compound  space group  system  functional  result
LaPtNbO6  P-1  -  r2SCAN  E_f -2.45 eV atom⁻¹
CoY  Pnma  -  r2SCAN  density ρ 5.84 g cm⁻³; decomposition energy (negative if stable) 24 meV per atom; atomisation energy per atom 4.52 eV atom⁻¹; DOS at the Fermi level 0.57 per eV per atom
HfMoSb  I4/mmm  -  r2SCAN  net magnetic moment μ 0.00 μB/atom
Ge3Ta2Zr  P1  -  r2SCAN  mean atomic volume 17.5 Å^3/atom
O5Sc2Sn  P-1  no spin  r2SCAN  mean atomic volume 12.0 Å^3/atom
Mn3Ir7Al6  P4mm  -  r2SCAN  mean atomic volume 13.6 Å^3/atom
Al2O5Sr2  Cc  -  r2SCAN  E_f -3.23 eV atom⁻¹
Cu2LaTe5Y  P2/m  no spin  r2SCAN+rVV10  mean atomic volume 26.4 Å^3/atom